compound  space group  system  method  remark  result
Al₄CuCo  P3m1  -  r2SCAN  -  lattice parameter a 2.758 Å; unit-cell edge length c 12.55 Å
NiRh₂Mg  I4̄m2  -  SevenNet-l3i5 (machine-learned potential)  -  wavenumber of the lowest-lying optical phonon at the Brillouin zone centre (negative if imaginary) 104.8 1/cm
SeS  P2₁2₁2₁  substitutional Cl on the Se site (site 2 of 2), 1 out of 16  LDA  -  net spin magnetisation per cell 1 μ_B; maximum spin magnetic moment on a single atom 0.438 μ_B
HfTiCrN₃  P3m1  neutral Cr monovacancy, 24-atom supercell  M06-SX  not the ground state; doubtful  net spin magnetisation per cell 6 μ_B; maximum spin magnetic moment on a single atom 2.757 μ_B
VHf₂CN₂  P3m1  (112̄0) slab, 4.7 Å thick layer  r2SCAN  -  mean NN distance 2.045 Å; film thickness (nucleus to nucleus) 3.109 Å; shortest interatomic contact 1.908 Å
Tl₂MgSiTe₄  I4̄2m  (100) slab, 4.2 Å thick layer  HSE06  -  γ_surf 0.2 J m-2
Ca2MgWO6  P21/c  (010) surface, 11.1 Å film  GAM  -  CBM depth below vacuum 3.1 eV
Ru₂Si  Pnma  -  TASK  -  D(E) averaged from about 0.4 eV below to about 0.4 eV above EF 0.712 states/eV per atom
Ti6GaC  R-3  -  r2SCAN  -  lattice parameter a 7.806 Å; unit-cell edge length c 7.068 Å
TaLaBa₂O₆  C2/m  substitutional Sc on the Ta site, 1 out of 4  PBEsol  -  net spin magnetisation per cell 2 μ_B; maximum spin magnetic moment on a single atom 0.227 μ_B
SnPdPtRh  Pmmm  -  r2SCAN  -  D(E) averaged from about 0.4 eV below to about 0.4 eV above EF 0.747 states/eV per atom
Nb14WFe  P4/mmm  neutral Nb vacancy (site 4 of 5), 32-atom cell  LDA  -  D(E) averaged from about 0.4 eV below to about 0.4 eV above EF 1.129 states/eV per atom; spin polarization P close to the Fermi level -3.27 %; maximum spin magnetic moment on a single atom 0.976 μ_B